HSE06 run on ScTe (scandium monotelluride) in P6_3/mmc, at 4.5 GPa finished: frequency of the lowest Γ-point optical mode (negative values denote imaginary frequencies) = 83.64 cm⁻¹
r2SCAN run on Ga3BP4 in R3m, +1% uniaxial strain along [0001] finished: frequency of the lowest Γ-point optical mode (negative values denote imaginary frequencies) = 74.12 cm⁻¹
r2SCAN+D3(BJ) run on Mg2BiSbO6 in R-3 finished: frequency of the lowest Γ-point optical mode (negative values denote imaginary frequencies) = 102.2 cm⁻¹, average high-frequency dielectric constant = 4.145, static refractive index n(0) averaged over directions = 2.036, linear birefringence (e-ray index minus o-ray index) = 0.182
MACE-MPA-0+D3(BJ) (machine-learned potential) run on CClF3 (R-13) in Cmc2_1, at 4 GPa finished: frequency of the lowest Γ-point optical mode (negative values denote imaginary frequencies) = 73.26 cm⁻¹